- monoclinic C2S(001) surface (C2/c), slab thickness = 14.9 Å: DFT (PBEsol) electron affinity χ 2.5 eV
- 2H-tin(IV) sulfide (P3̄m1), ultrathin sheet, layer count 5: r2SCAN+D3(BJ) electron affinity χ 5.2 eV; vs experiment: SnS2 (P-3m1): electron affinity = 4.16 eV (single crystal, 300 K, slight surface contamination, possible band bending, XPS and IPES)
- monoclinic W₄SnS₁₀ (Cm), ultrathin sheet, 1-layer: r2SCAN+rVV10 electron affinity χ 5.6 eV
- Pt₃SeS₅, Sb substitutional on Pt (next to 6 S) in a sheet, 1-in-9 replacement: HSE06 hybrid DFT (remark: doubtful) electron affinity χ 4.3 eV
- monoclinic USbAsO₆ (Cm), ultrathin sheet, 1-layer: r2SCAN+D3(BJ) (remark: doubtful) electron affinity χ 4.2 eV
- monoclinic RhGaSe₃ (P2₁/m), ultrathin sheet, layer count 2: sX-LDA electron affinity χ 4.7 eV
- orthorhombic CuBiS₂(100) surface (Fdd2), slab thickness = 3.8 Å: DFT-LDA electron affinity χ 3.4 eV
- rhombohedral GeBi₂S₂Te₂ (R3m), ultrathin sheet, 1-layer: HSE12s (remark: doubtful) electron affinity χ 4.0 eV
- monoclinic InSnI₃(110) surface (C2/m), slab thickness = 8.6 Å: DFT (PBEsol) electron affinity χ 3.6 eV
- triclinic Ba₂Se₃(010) surface (P1̄), slab thickness = 4.9 Å: HISS electron affinity χ 1.8 eV
- CsSnF2Br (Cm), (010) surface, 3.6 Å film: HSE06 hybrid DFT electron affinity χ 2.1 eV
- monoclinic Ge₂Si(100) surface (P2₁), H-terminated 11.7 Å slab: TPSS electron affinity χ 3.7 eV